First-principles data

According to r2SCAN, RhAuGe₂ (rhodium gold germanide) [R3̄m, no. 166] has an average volume of rhodium atoms by Bader partitioning of 16.3 Å^3, an average volume of gold atoms by Bader partitioning of 21.4 Å^3 and an average volume of germanium atoms by Bader partitioning of 15.7 Å^3.